{"formula": "monoclinic HfO2", "sg": "P21/c", "case": "Ir on Hf's site, net spin 3 μB at charge +2 and 2 μB at charge +1, in a metastable form at charge +1", "xc": "DD-r²SCAN", "remark": "the spin is unsure; the carrier changes its orbital on the way; the host also self-traps holes; such barriers missed their lab check, and real ones can be far lower", "classical h⁺ capture barrier (CCD curve crossing, q_initial = +1) [eV]": 0.07, "Marcus barrier for valence-band hole capture by the +1 charge state [eV]": 0.05}